First-principles data

formula  space group  theory  remark  highest Γ-point phonon frequency [1/cm]
Ta2MoN3  P-6m2  PBEsol  without LO-TO splitting  601
Sb5Se8  F-43m, no. 216  MACE-MPA-0 (machine-learned potential)  without LO-TO splitting  185
PdSc2Si2  P4/mbm, no. 127  PET-OMAD-S (machine-learned potential)  without LO-TO splitting  407
Co6FeNi5  Immm, no. 71  PBEsol  without LO-TO splitting  278
NbGaF6  Fm-3m  PBEsol  without LO-TO splitting  658
Ca2In2NSr2  I4_1/amd, no. 141  MACE-MPA-0 (machine-learned potential)  without LO-TO splitting  336
LaMgRu  P-62m, no. 189  PBEsol  without LO-TO splitting  310
CaLa2Mg5  I4/mmm, no. 139  PBEsol  without LO-TO splitting  223
IrNi3Se8  P-3m1, no. 164  rVV10  without LO-TO splitting  251
Sr2Zr2Sb2OF2  I4/mmm  PBEsol  without LO-TO splitting  504
CrH6Sc2  Fm-3m, no. 225  PBEsol  without LO-TO splitting  1710
LaP5Y4  Immm, no. 71  SevenNet-0 (machine-learned potential)  without LO-TO splitting  297
PtTa  Cmcm, no. 63  PET-MAD-S 1.6 (machine-learned potential)  without LO-TO splitting  184
Pt2Pd5  C2/m  PET-OMAD-S (machine-learned potential)  without LO-TO splitting  214
Br5Fr2NbSe  I4mm, no. 107  PBEsol  without LO-TO splitting  334
Al3Cu2Sr4  C2/m, no. 12  PET-OMat-S (machine-learned potential)  without LO-TO splitting  288
Co9NbTa2  R-3m, no. 166  PBEsol  without LO-TO splitting  297
Ga3Ge2PtSr3  P-62m, no. 189  MACE-MPA-0 (machine-learned potential)  without LO-TO splitting  161
AuCaGa2Pd  P4/nmm, no. 129  PBEsol  without LO-TO splitting  225
Co3Cu3Ta2  Cm, no. 8  PBEsol  without LO-TO splitting  258
GaHfSc2  P4/mmm, no. 123  PET-MAD-S 1.6 (machine-learned potential)  without LO-TO splitting  206
Ru2Ni3Cu2  R-3m  MACE-MPA-0 (machine-learned potential)  without LO-TO splitting  272
TaRhNiZn  I-4m2  PET-OMat-S (machine-learned potential)  without LO-TO splitting  212
CN3Zr4  P-3m1, no. 164  PET-OMat-S (machine-learned potential)  without LO-TO splitting  659